crystal  symmetry  system  functional  remark  result
4-atom Cu nanocluster on the Si(100)-(2×1) surface whose dimer atoms are each terminated by one H  -  most stable horizontal arrangement  r²SCAN+rVV10  the flat form isn't level  r_min(Cu-Cu) within the cluster 2.28 Å; minimum distance to surface H atoms 1.67 Å; net Bader charge of the cluster -0.13 e; sum of the Hirshfeld spin moments of the cluster atoms 0.0 Bohr magnetons; E_adh (vs. isolated cluster at its as-adsorbed geometry, positive if bound) 5.01 eV
2×1-reconstructed clean Ge(001)  -  reaction SiHCl3(g) → SiCl3* + H* (dissociative adsorption) at neighbouring atoms of two dimers in one row (bare Ge and bare Ge), periodic surface cell, 2.56 nm²  r²SCAN+rVV10  -  ΔZPE‡ (transition state minus adsorbed state) -0.06 eV; ZPE correction to the apparent activation barrier, measured from the separated reactants -0.06 eV; zero-point vibrational contribution to ΔE_ads in the pre-reaction state 0.01 eV; zero-point vibrational energy (ZPVE) correction to the reaction energy of the product relative to the separated reactants -0.01 eV
a-In–Ga–Zn–O with cation ratio In:Ga:Zn = 4:1:1  -  O atom (bonded to 4 In at 2.16 to 2.19 Å), melt-quench model no. 1, without defects  r²SCAN with semicore states  such values missed their lab check; a learned potential made the glass  oxygen-17 quadrupolar coupling C_Q -0.76 MHz
reaction SiH(OH)(NH2)(SiH3) + H2O2 → Si(OH)2(NH2)(SiH3) + H2O in aqueous solution  -  1 M undissociated species in pure water, implicit solvent only  ωB97M-V/SMD//B3LYP-D4  checked against only a few measurements  free-energy change ΔG from reactants to products at 25 °C -443.8 kJ mol⁻¹; reaction energy (electronic, no ZPE or thermal corrections) -461.9 kJ mol⁻¹
Mo–Ba pair (neutral atoms, isolated)  -  lowest state identified, spin-unrestricted SCF  scalar-relativistic r²SCAN  spin-contaminated, so the true ground state's may differ  net number of unpaired spins at a separation of 1.5 Å 0.00; net number of unpaired spins at a separation of 1.6 Å 0.00; net number of unpaired spins at a separation of 1.8 Å 0.00; net number of unpaired spins at a separation of 2 Å 0.00; net number of unpaired spins at a separation of 2.4 Å 4; net number of unpaired spins at a separation of 2.6 Å 4
C  Fd-3m  As on C's site, charge +1, no free-carrier scattering, 1e20 defects/cm³  HSE06 (partly with r²SCAN force constants) + T-matrix and Boltzmann transport  the same calculation in r2SCAN missed its lab check on dopants that give free carriers; from a small supercell, whose images affect the defect strongly  mean rate of pure mass-difference scattering of phonons by defects at 4 THz 1.5 ns⁻¹; mean rate of pure mass-difference scattering of phonons by defects at 6 THz 14 ns⁻¹; mean rate of pure mass-difference scattering of phonons by defects at 8 THz 130 ns⁻¹; mean rate of pure mass-difference scattering of phonons by defects at 12 THz 240 ns⁻¹; mean rate of pure mass-difference scattering of phonons by defects at 16 THz 76 ns⁻¹; mean rate of pure mass-difference scattering of phonons by defects at 24 THz 75 ns⁻¹
ScAg2  I4/mmm  cell and coordinates from the r²SCAN meta-GGA  PBEsol + Boltzmann transport with a constant mean free path  not checked against measurements  three-axis-averaged transverse orbital Δρ/ρ(0) at Bℓ = 100 T nm (ℓ the mean free path) 0.47 %; three-axis-averaged transverse orbital Δρ/ρ(0) at Bℓ = 1000 T nm (ℓ the mean free path) 18 %; longitudinal Lorentz-force magnetoresistance Δρ/ρ0 (three-axis mean, B × mean free path = 100 T nm) 0.24 %; longitudinal Lorentz-force magnetoresistance Δρ/ρ0 (three-axis mean, B × mean free path = 1000 T nm) 11 %
the reaction Si3H8* → SiH3SiH2* + SiH3* on Si-terminated C54-TiSi2(111)  -  -  harmonic transition-state theory on optB88-vdW//rev-vdW-DF2  the same calculation in rev-vdW-DF2 missed its lab check on barriers; an earlier saddle may be higher; it probably has a faster way to split  log10(k1/s⁻¹), forward step, T = 200 °C 9.1; log10(k1/s⁻¹), forward step, T = 300 °C 9.7; log10(k1/s⁻¹), forward step, T = 400 °C 10.1; log10 kb (s⁻¹ per site, unit coverages) at 300 °C 6.8; common logarithm of the reaction probability per molecule striking the surface from the gas at 300 °C -2.3